{"formula": "alpha-aluminum(III) oxide", "case": "zinc-on-aluminum substitution next to a magnesium-on-aluminum substitution (ZnAl–MgAl), charge +1, spin 3/2, about C1 symmetry, nucleus: Zn with 5 O at 1.90 to 2.07 Å, part of the defect, 5.62 Å from the atom with the most spin", "xc": "PBEsol on HSE06 geometries", "eQV_zz/h (⁶⁷Zn) [MHz]": -9.38, "atomic spin population (Voronoi partitioning) [electrons]": 0.184}
{"formula": "amorphous SiO2 between Mo(110) electrodes with 1.8 more O per nm²", "case": "Si atom (bonded to 3 O at 1.65 to 1.71 Å and 1 C at 1.84 Å; bonded to the added C; 3.0 Å into the amorphous SiO2 from the electrode's outer plane) at C on O's site (1.4 Å outside the electrode's outer plane) in a stack", "xc": "DFT-r2SCAN", "remark": "one small model of the interface; the stack has a lower, rebuilt form", "Si Bader charge (ground state) [e]": 3.19, "change in the atom's electron count on creating its core hole, for bands within about 1 eV of the Fermi level": 0.03}
{"formula": "C on Si's site near the interface of nitrided SiO2 on the polar faces of 4H-SiC", "case": "3.2 Å into 4H-SiC from interface 1, Si face (0001) of 4H-SiC against nitrided SiO₂", "xc": "DFT-HSE06", "remark": "one site in one model; shallow levels aren't counted", "thermodynamically stable charge state with EF at the 4H-SiC valence band maximum [e]": 1, "defect charge state with the Fermi level at the conduction band edge of 4H-SiC [e]": -1}
{"formula": "Y/P co-substituted Pca2₁ Hf₀.₅Zr₀.₅O₂ (Y on 3.12% of cation sites, P on 3.12% of cation sites)", "case": "no applied stress, Hf₁₅Zr₁₅YPO₆₄ quasirandom supercell (one configuration), homogeneous reversal via polar-spacer layer interchange", "xc": "DFT-r2SCAN", "remark": "not checked against measurements", "ΔE between final and initial polarization states, E_final − E_initial, with dopants kept on their original sites [meV per formula unit]": 26.4, "Ps along c (ΔP/2) [μC cm⁻²]": 45.9}
{"formula": "O diffusion along the symmetric tilt grain boundary of hcp Ru with boundary plane (112̄4) and tilt axis [11̄00]", "xc": "RPBE", "remark": "the same calculation in r2SCAN missed its lab check", "ΔE_seg (reference: most stable solute site in bulk Ru, negative = segregation favored) [eV]": -1.82}
{"formula": "anatase TiO₂ supercell of 16 formula units with 1 La and 1 Sb substituting for Ti", "case": "space group P1, fully optimized lattice, most stable atomic arrangement found, axes referred to ideal anatase with a ≤ b", "xc": "DFT-PBEsol", "remark": "not checked against measurements; functionals give different space groups", "cell length a [Å]": 3.781, "unit cell parameter b [Å]": 3.809, "c-axis lattice constant [Å]": 9.986, "volume per f.u. [Å³]": 35.95, "max. cell-angle deviation from 90° [°]": 0.4}
{"formula": "Zn₂SnO₄ (P₄₁₂₂) with In replacing 6.25% of the Zn atoms, i.e. 1.5×10²¹ In atoms per cm³", "case": "periodic supercell, dopant charge state q = 0, site next to 6 O, undoped r2SCAN cell parameters, site point group 2, SOC not included", "xc": "TASK on r2SCAN geometries", "remark": "the same calculation in HSE06 missed its lab check; another form is close in energy, and other methods may prefer it", "EF − E_VBM [eV]": 4.086, "shift of the absorption edge to higher energy [eV]": 1.192, "electron conductivity effective mass [m_0]": 0.482, "unscreened plasma energy ħω_p [eV]": 2.10}
{"formula": "W in place of one Ti atom 0.8 Å below the Si/Ti-terminated TiSi(210) surface", "case": "axes b < c < a", "xc": "RPBE on rescaled rev-vdW-DF2 geometries", "remark": "the same calculation in rev-vdW-DF2 missed its lab check on pure metals", "substitution energy of W for Ti relative to bulk W and bulk Ti [eV]": 1.12, "ΔE_seg (this site minus the equivalent site at 5.1 Å depth) [eV]": -0.20}
{"formula": "zircon-type ZrSiO₄", "case": "oxygen vacancy (VO), total magnetic moment 1 μB for q = -1 and 0 μB for q = -2, metastable configuration at q = -1", "xc": "DFT-HSE06", "remark": "the spin is unsure; a lower electronic state was found; such values missed their lab check", "0 K emission peak width (FWHM) for capture of a VBM hole by the -2 charge state [eV]": 0.52}
{"formula": "the aqueous cleavage of the In-O bond of In(OH)F(H2O)-OIn(OH)2(H2O) (a cluster model of In2O3) by water", "case": "3 further explicit waters, in pure water, hydrolysis", "xc": "ωB97M-V/SMD//B3LYP-D4", "remark": "this method missed its lab check; the metal has fewer neighbors than in many solids, so may react far more easily than its film; the metal may hold too few waters; ωB97M-V's barriers on metals are below measured ones; forms with a further bridge, which can be much lower, were left out", "maximum Gibbs energy rise from the reactants or any minimum to a later transition state at 25 °C [kJ/mol]": 37.8, "log10 of the reaction rate per bond in 1/s from the Eyring equation for pure water at 25 °C": 6.2}
{"formula": "orthorhombic Pca2_1 HfO₂ with Al and Y on 3.12% and 3.12% of the cation sites and compensating V_O on 1.56% of the O sites", "case": "unstressed, one Hf₃₀AlYO₆₃ special quasi-random structure, single-domain, long axis labelled 1, positive 3 along the polarization relative to the fluorite parent phase", "xc": "DFT-r2SCAN", "remark": "not checked against measurements", "piezoelectric strain constant d33 [pm/V]": -1.7, "piezoelectric strain constant d31 [pm/V]": -5.0, "piezoelectric strain constant d32 [pm/V]": -1.4, "piezoelectric strain constant d15 [pm/V]": -4.1, "piezoelectric strain constant d24 [pm/V]": 7.4, "effective piezoelectric coefficient d33,f of a clamped film along c [pm/V]": -3.36}
{"formula": "O vacancy occupied by a single H atom in amorphous In₂O₃, 150-atom cells", "case": "mean across sites", "xc": "r2SCAN + transition-state theory", "remark": "a learned potential made the glass; not checked against measurements; in r2SCAN it would probably ionise first at most sites", "log₁₀ Γ (Γ in s⁻¹), minimum-barrier H hop between metal sites, charge +1, T = 100 °C": -3.6, "log₁₀ Γ (Γ in s⁻¹), minimum-barrier H hop between metal sites, charge +1, T = 250 °C": 1.2, "log₁₀ Γ (Γ in s⁻¹), minimum-barrier H hop between metal sites, charge +1, T = 400 °C": 3.9}
{"formula": "(100) face of bare copper", "case": "ordered monolayer of the phosphonic acid C6H6F9O3P (R-PO(OH)2 → RPO3H* + ½ H2, R = 1H,1H,2H,2H-perfluorohexyl)", "xc": "BEEF-vdW on rev-vdW-DF2 geometries", "remark": "not checked against measurements; a small difference, which magnifies errors", "reaction energy per additional molecule as coverage goes from 2.25 to 2.63 nm⁻² (negative if favourable) [eV]": -1.9, "reaction energy per additional molecule as coverage goes from 2.63 to 3.16 nm⁻² (negative if favourable) [eV]": -1.7}
{"formula": "SiH₄/Si-terminated NiSi₂(111) with an Ni precoverage of 15.6 nm⁻²", "case": "cell cross-section 1.15 nm^2", "xc": "optB88-vdW//rev-vdW-DF2", "remark": "the same calculation in rev-vdW-DF2 missed its lab check on clean surfaces; it binds differently on the clean surface", "change in adsorption energy relative to the clean surface (positive = weaker binding) [eV]": -1.02}
{"formula": "β-trisilicon tetranitride", "case": "niobium-on-silicon substitution (NbSi), charge 0, spin 1/2, about Cs symmetry, nucleus: Si with 4 N at 1.69 to 1.74 Å, 3.03 Å from the atom with the most spin, mean of 2 alike", "xc": "DFT-HSE06", "remark": "the isotropic part lacks core polarization", "isotropic HFCC of ²⁹Si [MHz]": -33.9, "anisotropic part b of the silicon-29 hyperfine interaction (where A∥ = a + 2b) [MHz]": -2.27}
{"formula": "Si(111) with a single hydrogen atom chemisorbed on each first-layer silicon atom", "case": "etch step (*Si)3SiH + NF2(g) → (*Si)3Si• + NHF2(g) (NF2• taking H), supercell cross-section 1.15 nm²", "xc": "transition-state theory on HSE06-D3(BJ)//r2SCAN+rVV10 with a CCSD(T) cluster correction", "remark": "this method missed its lab check on barriers; semilocal DFT tends to lower or remove radicals' barriers", "decadic logarithm of the barrier-crossing frequency per vacant site in s⁻¹ from the gas at 1 Torr and 25 °C": -8.2, "decadic logarithm of the barrier-crossing frequency per vacant site in s⁻¹ from the gas at 1 Torr and 250 °C": -3.6, "decadic logarithm of the barrier-crossing frequency per vacant site in s⁻¹ from the gas at 1 Torr and 600 °C": -0.9}
{"formula": "initially bare Au(100), after adsorbing 3.0 H per nm²", "case": "reaction H(g) → H(surface), 1.34 nm² cell", "xc": "rev-vdW-DF2//r2SCAN+rVV10", "remark": "r2SCAN+rVV10 missed its lab check", "avg. reaction energy, zero to current coverage [eV]": -2.35}
{"formula": "hydroxylated α-cristobalite SiO₂(101) (single silanols, 4.9 OH/nm²)", "case": "C atom (in C8H17N2Ni; bonded to 2 N and C) of the adsorbed product of the step O-H* + Ni(iPr-amd)2 → O-Ni(iPr-amd)* + HiPr-amd (iPr-amd = N,N'-diisopropylacetamidinato), surface coverage 0.61 nm⁻²", "xc": "r2SCAN ΔSCF on r2SCAN+rVV10 geometries", "remark": "its lab check passed, but had no case like this; the product may have lower forms; less sure, as electrons probably drifted into a level that the hole pulls down", "C 1s BE (vs. E_vac of the adsorbate-free surface, one-point calibration to experiment) [eV]": 292.42}
{"formula": "gaseous HiPr-fmd", "case": "name: N,N'-diisopropylformamidine", "xc": "G0W0@ωB97X-D3(BJ)//ωB97X-D3(BJ)", "remark": "not checked against measurements", "BE of occupied level 17 (levels counted from the highest, degeneracies grouped) [eV]": 20.4, "BE of occupied level 18 (levels counted from the highest, degeneracies grouped) [eV]": 22.3, "BE of occupied level 19 (levels counted from the highest, degeneracies grouped) [eV]": 24.0, "BE of occupied level 20 (levels counted from the highest, degeneracies grouped) [eV]": 24.8, "BE of occupied level 21 (levels counted from the highest, degeneracies grouped) [eV]": 27.3, "BE of occupied level 22 (levels counted from the highest, degeneracies grouped) [eV]": 29.3}
{"formula": "gas-phase silylation Sc(Me-amd)3 + SiH4 → Sc(Me-amd)2(SiH3) + HMe-amd", "case": "HMe-amd: N,N'-dimethylacetamidine, Me-amd: N,N'-dimethylacetamidinate", "xc": "ωB97X-D3(BJ)", "r_Sc–Si (new bond in product 1) [Å]": 2.72, "Mayer bond order between the newly bonded Sc and Si atoms in the first product": 0.82, "Hirshfeld charge of Sc in the first product [e]": 0.51, "length of the newly formed H–N bond in the second product [Å]": 1.00, "Mayer bond index for the H-N bond formed in the second product": 0.97}
{"formula": "the reaction SiCl3CH3* → CH3* + SiCl3* on Co/Si-terminated CoSi2(110)", "xc": "harmonic transition-state theory on rev-vdW-DF2", "remark": "this method missed its lab check on barriers; a lower path, on which other bonds change too, may exist", "log10(kf/s⁻¹) at 200 °C": -5.0, "log10(kf/s⁻¹) at 300 °C": -2.1, "log10(kf/s⁻¹) at 400 °C": 0.0, "log10 of the reverse rate coefficient in s⁻¹ per surface site at 300 °C, for unit coverages of the reacting species": -5.7, "reactive sticking coefficient at 300 °C (log10)": -14.4}
{"formula": "gaseous TaCl4(Me-amd)", "case": "name: tetrachloro(N,N'-dimethylacetamidinato)tantalum", "xc": "binary-encounter-Bethe (BEB) theory on G0W0 levels//ωB97X-D3(BJ)", "remark": "not checked against measurements", "maximum total electron ionization cross section σ_max [Å²]": 33.8, "position of the maximum in the electron ionisation cross-section [eV]": 71}
{"formula": "α-GeSe", "sg": "Pnma", "case": "P on Se's site", "xc": "DFT-HSE06", "remark": "may be too deep; not checked against measurements", "(0/-) thermodynamic transition level above the valence band edge [eV]": 0.05, "(0/-) thermodynamic transition level below the conduction band edge [eV]": 1.31}
{"formula": "wurtzite GaN", "sg": "P63mc", "case": "Be on Ga's site next to In on Ga's site, charge 0, spin 1/2, about C1 symmetry, nucleus: N with 4 Ga at 1.95 Å, 2.99 Å from the atom with the most spin", "xc": "r2SCAN on HSE06 geometries", "remark": "in a test radical the isotropic part was over 25% off the all-electron value", "a_iso(¹⁴N) [MHz]": 5.09, "¹⁴N anisotropic hyperfine constant b (A∥ = a + 2b) [MHz]": 2.91}